First-principles data

BiSn$_{3}$Te$_{2}$ (P$\bar{3}$m1, no. 164)
functional: r2SCAN+rVV10
magnetic moment: 0.00 μB per atom

ZrCuSiAs (P4/nmm, no. 129)
functional: DFT-r2SCAN
magnetic moment: 0.00 μB per atom

ordered In$_{0.2}$Al$_{0.8}$N (P2$_{1}$, no. 4)
functional: DFT-HSE06
magnetic moment: 0.00 μB per atom

CaSc$_{4}$B$_{4}$ON$_{2}$ (P$\bar{3}$m1, no. 164)
functional: DFT-PBEsol
magnetic moment: 0.00 μB per atom

CdSb$_{2}$ (Pna2$_{1}$, no. 33)
functional: r2SCAN+rVV10
magnetic moment: 0.00 μB per atom

Sc$_{4}$HO$_{2}$ (P$\bar{4}$2m, no. 111)
functional: r2SCAN+rVV10
remark: the magnetic order is undecided
magnetic moment: 0.12 μB per atom

KNaMg$_{2}$H$_{2}$F$_{4}$ (P4/mmm, no. 123)
functional: r2SCAN+rVV10
magnetic moment: 0.00 μB per atom

barium tungstate (P2$_{1}$/c, no. 14)
functional: DFT-r2SCAN
magnetic moment: 0.00 μB per atom

MgSnN2 (P-4m2)
functional: r2SCAN+rVV10
magnetic moment: 0.00 μB per atom

ScSbS (P2$_{1}$/m, no. 11)
functional: DFT-r2SCAN
magnetic moment: 0.00 μB per atom

Ta$_{3}$O (R$\bar{3}$c, no. 167)
functional: DFT-r2SCAN
magnetic moment: 0.00 μB per atom

InNbS$_{2}$ (P$\bar{6}$m2, no. 187)
functional: DFT-r2SCAN
magnetic moment: 0.00 μB per atom

Sb$_{3}$O$_{3}$(BO$_{3}$) (P$\bar{1}$, no. 2)
functional: DFT-HSE06
magnetic moment: 0.00 μB per atom

MnPdPt$_{2}$O$_{6}$ (P2/m, no. 10)
functional: r2SCAN+U
magnetic moment: 0.34 μB per atom

CoNi6Pd (Fm-3m)
functional: DFT-r2SCAN
magnetic moment: 0.83 μB per atom

Bi2TeSe2 (P-3m1)
functional: DFT-r2SCAN
magnetic moment: 0.00 μB per atom

YSb$_{3}$S$_{6}$ (Pmn2$_{1}$, no. 31)
functional: DFT-r2SCAN
magnetic moment: 0.00 μB per atom

Pb$_{3}$Sn$_{2}$ (Cmcm, no. 63)
functional: DFT-PBEsol
magnetic moment: 0.00 μB per atom

SrGe2O5 (Pbam)
functional: DFT-HSE06
magnetic moment: 0.00 μB per atom

K2Pd3Te4 (Fddd)
functional: DFT-HSE06
magnetic moment: 0.00 μB per atom

ScFe3Co4 (Im-3m)
functional: DFT-r2SCAN
magnetic moment: 1.85 μB per atom

BaNi$_{3}$Ge$_{2}$ (P6$_{3}$/mmc, no. 194)
functional: DFT-r2SCAN
magnetic moment: 0.00 μB per atom

Au2Sb2TeSe (Cc)
functional: r2SCAN+rVV10
magnetic moment: 0.00 μB per atom

LiCu$_{2}$Si (Fm$\bar{3}$m, no. 225)
functional: DFT-PBEsol
magnetic moment: 0.00 μB per atom